DFT results

Calculations on Pb substituting for Sc (next to 4 S and 2 Se) in a sheet of Sc4S3Se3 (1 in 8) with HSE06 yield a theoretical largest energy gap near the Fermi level of 0.956 eV and a theoretical electronic gap between occupied and empty levels of 0.000 eV.
Calculations on SiSe₂ (110) [I4̄2d, tetragonal] (12.1 Å thick film) with PBE0@PBE yield a theoretical electronic band gap of 3.70 eV. Experimentally, bulk SiSe2 (phase not stated) has a band gap of 2.4 eV.
Calculations on HfZrTi2O8 [P1] with r2SCAN (remark: doubtful: it includes the strain energy of another functional's geometry) yield an alloy formation enthalpy from the P21 parent compounds HfTiO₄ and ZrTiO₄ of 0.492 meV per atom.
Calculations on delta′-Ti₂N (001) (11.1 Å thick film) with BLYP (remark: doubtful: it includes the strain energy of another functional's geometry) yield a specific surface energy of 1.47 J/m2.
With HSE06, we obtain for the (110) surface of Ca3CdO4 [P4/mmm] (11.9 Å film) a conduction band minimum below the vacuum level of 1.65 eV.
With r²SCAN+D3(BJ)-ATM, we obtain for N_O in MgO [I4/mmm, tetragonal] ((001)-oriented, in-plane biaxial strain of +0.8%, 1 of 27 sites doped) a theoretical largest energy gap near the Fermi level of 4.335 eV and a theoretical electronic gap between occupied and empty levels of 0.000 eV. Experiment gives undoped MgO (NaCl type, Fm-3m) a band gap of 8.0 eV.
With PW91, we obtain for CoPtSi₂ (100) [Pmn2₁, orthorhombic] (10.3 Å thick film) (remark: doubtful: it includes the strain energy of another functional's geometry) a specific surface energy of 2.04 J/m2.
With PBE+D3(BJ), we obtain for a two-dimensional crystal of Bi₃SbSe₃Te₃ [Pm, monoclinic] (thickness of 2 layers) a theoretical Eg^dir of 0.566 eV.